Crystal	Symmetry	System	Functional	Remark	Result
a Ge dangling bond (backed by two Si and one Ge) near the interface of SiO2 on relaxed Si0.5Ge0.5(001)	-	0.5 Å into the Si0.5Ge0.5 from interface 2, total charge 0, reaction: Ge-H + HF → Ge-F + H2	r2SCAN + transition-state theory with a kT/h prefactor	one path at one site in one model; not checked against measurements	log10 of the zero-point-corrected forward rate per second (at 125 °C) -3.8; log10 of the zero-point-corrected forward rate per second (at 400 °C) 3.3
amorphous phase of In-Ga-Zn-O with 5:1:6 cation stoichiometry	-	Zn atom (bonded to 4 O; 3.08 Å from the defect) at interstitial H (charge +1; as a hydroxyl; nearest metals In at 2.6 Å, Zn at 2.7 Å, In at 2.8 Å, In at 2.8 Å and Ga at 2.9 Å)	HSE06 on r2SCAN geometries	such values missed their lab check; a learned potential made the glass	quadrupole coupling C_Q of ⁶⁷Zn 9.1 MHz
B-Nb2O5	C2/c, monoclinic	Pt_Nb defect	DD-RSH-CAM	a lower state may be missing; a further charge may be stable	lowest stable charge -3 e
interstitial O near the interface of amorphous HfO2 on amorphous Al2O3	-	0.9 Å into the amorphous Al2O3 from interface 2, bonded to 2 O at charge +2, bonded to 2 Al + 2 Hf at charge -2	HSE	one site in one model; the defect moves or rebonds away from this site	net spin moment (charge state 0) 0.00 μB; length of the O atom's shortest bond, to Al (charge state 0) 1.772 Å; intrinsic atomic orbital (IAO) charge of the O atom (charge state 0) -0.84 e